First-principles data

[DFT-LDA] antipolar orthorhombic (Pbca) ZrO2 with Si on 6.25% of the cation sites, clamped to the polar phase's (111) plane at +3% biaxial strain, in its own lowest orientation, one quasi-random Zr30Si2O64 cell (remark: not checked against measurements): energy relative to the monoclinic film = 76.4 meV per formula unit